formula; case; theory; remark; result
amorphous In-Ga-Zn oxide (In:Ga:Zn = 2:1:2); "O atom (neighbours Ga at 1.86 Å (which has 4 O), Zn at 2.00 Å (4 O), In at 2.19 Å (5 O), In at 2.57 Å (4 O); 2.23 Å from the defect) at an O vacancy (charge 0; the missing O was bonded to 2 In and 1 Ga; nearest metals In at 1.5 Å, In at 2.0 Å, Ga at 2.1 Å, Ga at 3.2 Å and Zn at 3.4 Å)"; HSE06 on r2SCAN geometries; "such values missed their lab check; a learned potential made the glass; the sign means little, as η is near 1"; "¹⁷O quadrupolar coupling constant C_Q 3.57 MHz; quadrupolar asymmetry parameter ηQ 0.86"
amorphous In-Ga-Zn-O (In:Ga:Zn = 1:3:2); "O atom (bonded to 1 In, 2 Ga and 1 Zn; 2.69 Å from the defect) at an O vacancy (charge +2; the missing O was bonded to 1 In, 1 Ga and 2 Zn; nearest metals Ga at 2.0 Å, Zn at 2.1 Å, Zn at 2.5 Å, In at 2.7 Å and Ga at 3.5 Å)"; r²SCAN; "such values missed their lab check; a learned potential made the glass; includes a lasting rearrangement of the glass"; "¹⁷O quadrupolar coupling constant C_Q 2.35 MHz; quadrupolar asymmetry parameter ηQ 0.15"
amorphous Ga2O3 (a-Ga2O3); "O atom (bonded to 3 Ga; 3.50 Å from the defect) at an O vacancy with one H 2.6 Å away (charge -1; as H on metal; the missing O was bonded to 4 Ga; the metals nearest to the vacant site are Ga at 1.5 Å, Ga at 1.8 Å, Ga at 2.3 Å, Ga at 2.3 Å and Ga at 3.3 Å)"; LAK on r2SCAN geometries; "such values missed their lab check; a learned potential made the glass; metals trap two of the electrons"; ¹⁷O quadrupolar coupling constant C_Q 6.83 MHz
amorphous In-Ga-Zn-O (In:Ga:Zn = 10:1:1); O atom (bonded to 4 In at 2.12 to 2.30 Å), melt-quench model no. 6, without defects; r²SCAN; "such values missed their lab check; a learned potential made the glass"; "¹⁷O quadrupolar coupling constant C_Q -1.62 MHz; quadrupolar asymmetry parameter ηQ 0.56"
amorphous oxide of In and Ga in the atomic ratio 1:5; O atom (bonded to 2 Ga at 1.82 Å), melt-quench model no. 4, without defects; HSE06 on r2SCAN geometries; "such values missed their lab check; a learned potential made the glass"; ¹⁷O quadrupolar coupling constant C_Q -6.63 MHz
amorphous In-Zn oxide (In:Zn = 2:1); "O atom (bonded to 3 In; 3.86 Å from the defect) at an O vacancy holding two H (charge +2; as one H on metal and a hydroxyl; the missing O was bonded to 2 In and 2 Zn; nearest metals Zn at 2.2 Å, In at 2.2 Å, Zn at 2.3 Å, In at 2.6 Å and In at 2.9 Å)"; HSE06 on r2SCAN geometries; "such values missed their lab check; a learned potential made the glass; includes a lasting rearrangement of the glass"; ¹⁷O quadrupolar coupling constant C_Q 4.98 MHz
amorphous oxide of Ga and Zn in the atomic ratio 1:2; "O atom (bonded to 1 Ga and 3 Zn; 3.28 Å from the defect) at interstitial H (charge +1; as a hydroxyl; nearest metals Ga at 2.3 Å, Zn at 2.4 Å, Ga at 2.4 Å, Ga at 2.6 Å and Zn at 2.7 Å)"; LAK on r2SCAN geometries; "such values missed their lab check; a learned potential made the glass"; ¹⁷O quadrupolar coupling constant C_Q 3.14 MHz
amorphous oxide of Ga and Zn in the atomic ratio 5:1; O atom (bonded to 3 Ga at 1.82 to 2.04 Å), melt-quench model no. 7, without defects; HSE06 on r2SCAN geometries; "such values missed their lab check; a learned potential made the glass"; ¹⁷O quadrupolar coupling constant C_Q 5.17 MHz
amorphous oxide of In and Zn in the atomic ratio 1:2; "O atom (bonded to 1 In and 3 Zn; 2.90 Å from the defect) (the higher in coupling of 2 such) at an O vacancy holding two H (charge +2; as one H on metal and a hydroxyl; the missing O was bonded to 1 In and 3 Zn; nearest metals Zn at 1.9 Å, Zn at 2.0 Å, In at 2.2 Å, Zn at 2.2 Å and Zn at 2.8 Å)"; LAK on r2SCAN geometries; "such values missed their lab check; a learned potential made the glass"; ¹⁷O quadrupolar coupling constant C_Q -1.21 MHz
amorphous In2O3 (a-In2O3); O atom (bonded to 4 In at 2.12 to 2.38 Å), melt-quench model no. 5, without defects; r²SCAN; "such values missed their lab check; a learned potential made the glass"; "¹⁷O quadrupolar coupling constant C_Q -1.97 MHz; quadrupolar asymmetry parameter ηQ 0.70"
amorphous In-Ga-Zn-O (In:Ga:Zn = 2:3:1); "O atom (bonded to 2 In, 1 Ga and 1 Zn; 3.77 Å from the defect) at interstitial H (charge -1; as a hydroxyl; nearest metals Zn at 2.2 Å, In at 2.4 Å, In at 2.6 Å, In at 2.8 Å and Ga at 3.3 Å)"; r²SCAN; "such values missed their lab check; a learned potential made the glass; metals trap two of the electrons, and in HSE06 such forms are almost never as stable as charge +1"; "¹⁷O quadrupolar coupling constant C_Q -4.16 MHz; quadrupolar asymmetry parameter ηQ 0.75"
amorphous oxide of Ga and Zn in the atomic ratio 1:1; O atom (bonded to 1 Ga and 3 Zn at 1.85 to 2.28 Å), melt-quench model no. 4, without defects; r²SCAN; "such values missed their lab check; a learned potential made the glass"; "¹⁷O quadrupolar coupling constant C_Q 4.40 MHz; quadrupolar asymmetry parameter ηQ 0.50"